Computed values

Calculations on tetragonal InBi (P4/nmm, no. 129) with OFR2 yield a mean density of states in a window of roughly ±0.4 eV centred on E_F of 0.327 states/eV per atom.
With MS-B86bl, we obtain for Se at the Te position in trigonal In3SbTe2 (P-3m1, no. 164) (1 in 8) a mean density of states in a window of roughly ±0.4 eV centred on E_F of 0.352 states/eV per atom.
Calculations on tetragonal PtAu (P4/nmm, no. 129) with GGA-PBEsol yield a mean density of states in a window of roughly ±0.4 eV centred on E_F of 0.871 states/eV per atom.
Calculations on trigonal RuCoAg2 (P-3m1, no. 164) with GGA-PBEsol yield a mean density of states in a window of roughly ±0.4 eV centred on E_F of 0.988 states/eV per atom, a spin polarisation near the Fermi level of -20.59 % and a largest single-site spin moment (m_max) of 1.723 μB.
With HSE, we obtain for a neutral vacancy on the Y sublattice in cubic YSc7 (Fm-3m, no. 225) (32-atom cell) a mean density of states in a window of roughly ±0.4 eV centred on E_F of 1.479 states/eV per atom.
Calculations on In at the Ge position (next to 6 Cu and 3 Sc) in hexagonal ScCuGe (P-62m, no. 189) (16.7% In) with GGA-PBEsol yield a mean density of states in a window of roughly ±0.4 eV centred on E_F of 0.337 states/eV per atom.
Calculations on a neutral interstitial O atom in triclinic Ag2Sn3GeTe6 (P-1, no. 2) (36-atom cell) with r²SCAN yield a mean density of states in a window of roughly ±0.4 eV centred on E_F of 0.319 states/eV per atom.
Calculations on trigonal Mg6IrBi2 (P31m, no. 157) with GGA-PBEsol yield a mean density of states in a window of roughly ±0.4 eV centred on E_F of 0.334 states/eV per atom.
Calculations on Sr4Mg4GaSn3 (Pm) with LAK yield a mean density of states in a window of roughly ±0.4 eV centred on E_F of 0.300 states/eV per atom.
Calculations on Co2PdNi (P3m1) with r²SCAN (remark: doubtful: the average over energy may be far from the value at the Fermi level itself, and can even change the other way) yield a mean density of states in a window of roughly ±0.4 eV centred on E_F of 0.932 states/eV per atom.
With GGA-PBEsol, we obtain for Re substituting for Co in L12 TiCo3 (Pm-3m) (8.33% Re) a mean density of states in a window of roughly ±0.4 eV centred on E_F of 1.195 states/eV per atom, a cell spin magnetic moment of 0.012 μB and a largest single-site spin moment (m_max) of 0.005 μB.
Calculations on a neutral vacancy on the Cu sublattice in hexagonal La2CuAl3 (P63/mmc, no. 194) (36-atom cell) with HSE yield a mean density of states in a window of roughly ±0.4 eV centred on E_F of 0.457 states/eV per atom.
Calculations on Mg3LaAl8 (P3) with HISS yield a mean density of states in a window of roughly ±0.4 eV centred on E_F of 0.331 states/eV per atom.
Calculations on B at the C position (next to 1 Mo and 1 W) in monoclinic La2WMoC3 (Cm, no. 8) (16.7% B) with HSE12 yield a mean density of states in a window of roughly ±0.4 eV centred on E_F of 0.340 states/eV per atom.
With r2SCAN+rVV10, we obtain for Ga at the Mn position in Cu3Au-type MnPt3 (1 in 8) a mean density of states in a window of roughly ±0.4 eV centred on E_F of 0.678 states/eV per atom, a spin polarisation near the Fermi level of 12.61 %, a cell spin magnetic moment of 31.12 μB and a largest single-site spin moment (m_max) of 4.044 μB.
Calculations on hexagonal Co7P4 (P-6m2, no. 187) with optPBE-vdW yield a mean density of states in a window of roughly ±0.4 eV centred on E_F of 1.028 states/eV per atom, a spin polarisation near the Fermi level of -23.14 % and a largest single-site spin moment (m_max) of 0.704 μB.
With HSE, we obtain for S at the Se position in tetragonal Ti5Se4 (I4/m, no. 87) (1 in 12) a mean density of states in a window of roughly ±0.4 eV centred on E_F of 0.536 states/eV per atom.
Calculations on W at the Ta position (12-fold site) in tetragonal Ta3B2 (P4/mbm, no. 127) (1 in 18) with r²SCAN yield a mean density of states in a window of roughly ±0.4 eV centred on E_F of 0.237 states/eV per atom.
Calculations on Al at the Ni position in orthorhombic NiBiTe (Pmn21, no. 31) (1 in 8) with r²SCAN yield a mean density of states in a window of roughly ±0.4 eV centred on E_F of 0.463 states/eV per atom.
Calculations on Fe6Co4PtNi (P4mm) with GGA-PBEsol yield a mean density of states in a window of roughly ±0.4 eV centred on E_F of 0.936 states/eV per atom, a spin polarisation near the Fermi level of -62.67 %, a Voigt–Reuss–Hill shear modulus of 78.96 GPa, a VRH-averaged elastic modulus E of 211.1 GPa, a single-crystal elastic constant C11 of 285.4 GPa and a single-crystal elastic constant C12 of 153.8 GPa.
With GGA-PBEsol, we obtain for Co substituting for Ni in WRu2Ni (P4/mmm) (1 in 8) a mean density of states in a window of roughly ±0.4 eV centred on E_F of 0.693 states/eV per atom.
Calculations on Sc2ZnAl (P4/mmm) with OFR2 yield a mean density of states in a window of roughly ±0.4 eV centred on E_F of 0.605 states/eV per atom.
With rev-vdW-DF2, we obtain for hexagonal Sc10Ge3Te3 (P-62m, no. 189) a mean density of states in a window of roughly ±0.4 eV centred on E_F of 0.827 states/eV per atom.
With rSCAN, we obtain for neutral Sb on the Hf site in monoclinic Ca2HfZrSb4 (P2/m, no. 10) (32-atom cell) a mean density of states in a window of roughly ±0.4 eV centred on E_F of 0.213 states/eV per atom.